Computed values

When the (110) surface of rock-salt ScS (Fm-3m) (5.5 Å film) is calculated with DFT (PBEsol), the work function is 2.92 eV. We ran r2SCAN+rVV10 on the (111) antifluorite SnMg₂ surface (Fm3̄m) (3.9 Å film) and found that its electron affinity is 3.16 eV.